Calculated properties

substrate-free HfO2 film 3 cation layers thick, cut parallel to the (110) plane of the non-polar Pbcn crystal, indexed on a 4.9 × 5.7 × 5.2 Å cell, bare
functional: one-shot HSE06 on r²SCAN+rVV10 orbitals and geometries
remark: not checked against measurements; the k-mesh can miss a band edge
χ (bulk CBM, two-surface average): 1.24 eV